Simulation summary

formula	symmetry	method	E$_{surf}$ [J m-2]
MoNa$_2$O$_4$ (210) surface	Fd$\bar{3}$m	r2SCAN meta-GGA	0.6
IrNi$_4$Pd$_3$ (100) surface	P4/mmm	r2SCAN meta-GGA	1.9